- PtSTe in No. 12, neutral Pt on the Te site, simulation box of 36 atoms: hybrid DFT (HSE06) density of states within about 0.4 eV of the Fermi level 0.147 states/eV per atom
- Sb2Te5 in No. 12: r²SCAN+D3(BJ) bulk modulus 10 GPa
- Sn2Si3C2Ge3 in I-4m2, (100) surface, 3.7 Å film: DFT (PBEsol) (remark: doubtful: the cells may differ in a second way, such as a distortion that only some of them made, so their differences needn't come from the stated change) surface energy 0.81 J/m2
- Ta3W4Mo2 in No. 164: DFT (PBEsol) bulk modulus 274 GPa
- RuRh3(100) in No. 139, 5.7 Å slab: DFT (PBEsol) (remark: doubtful) density of states within about 0.2 eV of the Fermi level 1.467 states/eV per atom
- TaTiV3Cu in No. 160: DFT (r2SCAN) density 8.538 g/cm³, mean distance to the nearest neighbour 2.586 Å, mean distance from Ti to its 16 nearest neighbours 2.947 Å, mean distance from Ta to its 16 nearest neighbours 2.945 Å
- TeSe3O8 in No. 6: rev-vdW-DF2 onset of strong absorption (10 per μm) 3.701 eV, reflectance at 589 nm 17.39 %, refractive index at 589 nm 2.431, extinction coefficient at 589 nm 0.000, refractive index at 193 nm 1.715, extinction coefficient at 193 nm 1.603
- ordered BeSn0.5Si0.5P2 in No. 82: r²SCAN+rVV10 volume 18.1 Å³/atom
- rhenium trioxide(10-10) in No. 191, 12.3 Å slab: DFT (LDA) density of states within about 0.2 eV of the Fermi level 0.264 states/eV per atom
- YScO2 in No. 166, neutral Sc monovacancy, 28-atom supercell, referenced to the pure elements: DFT (LDA) (remark: doubtful: it includes the strain energy of another functional's geometry) formation energy 2.97 eV
- Al6BAs7 in No. 160: hybrid DFT (HSE06) calculated widest gap near the Fermi level 1.086 eV, calculated gap between filled and empty levels 1.086 eV
- Ag6Al5 in Cm: HSE12s density of states within about 0.4 eV of the Fermi level 0.275 states/eV per atom
- Sr2CuO2ClBr(100) in No. 107, 7.9 Å slab: hybrid DFT (HSE06) calculated band gap 0.00 eV
- SrPd4Si2 in No. 136: hybrid DFT (HSE06) calculated band gap 0.00 eV
- PtCu3 in Pm-3m, (111) surface, 8.5 Å film: DFT (LDA) (remark: doubtful) density of states within about 0.2 eV of the Fermi level 0.374 states/eV per atom
- CaNi4Si2(001) in No. 136, 9.0 Å slab: DFT (r2SCAN) mean distance to the nearest neighbour 2.357 Å, distance between the film's outermost nuclei 7.891 Å, shortest distance between two atoms 2.232 Å
- V3Mn in Pm-3n: DFT (r2SCAN) lattice constant a 4.639 Å
- HfTi5CuTe2 in No. 38: r²SCAN+SOC (remark: doubtful: it includes the strain energy of another functional's geometry) energy of mixing from Hf6CuTe2 and Ti6CuTe2 in the P-62m structure 21.86 meV/atom
- Ag3Cu7 in P4mm: MEAM (force field) lowest optical phonon at the zone centre (negative if imaginary) 48.22 cm⁻¹
- Sb2SSeTe, 2D form: DFT (r2SCAN) (remark: doubtful: the cell's symmetry or starting geometry may have kept it from a lower structure) ionization energy 5.68 eV
- In2SSe2 in No. 12: HISS calculated smallest direct gap 2.526 eV
- 2H-niobium disulfide in No. 194, C on the S site, 1 out of 16: hybrid DFT (HSE06) density of states within about 0.4 eV of the Fermi level 0.454 states/eV per atom
- Cr2As in P4/nmm, (100) surface, 5.2 Å film: DFT (r2SCAN) surface energy 1.04 J/m2
- Ti8Al in I4/mmm: DFT (r2SCAN) lattice constant a 8.764 Å, lattice constant c 3.994 Å